{"formula": "Ta₃Co₃Rh₂", "sg": "Amm2", "xc": "r2SCAN meta-GGA", "energy of formation [eV/atom]": -0.21}
{"formula": "MnPt", "sg": "Pmma", "xc": "OFR2", "net moment [μB/atom]": 0.00}
{"formula": "InAlSb₂", "sg": "P3m1", "xc": "PET-OMAD-S (machine-learned potential)", "energy of formation [eV/atom]": -0.08}
{"formula": "MnTe2", "sg": "P63/mmc", "xc": "r²SCAN+rVV10+SOC", "remark": "not the ground state", "net moment [μB/atom]": 1.07}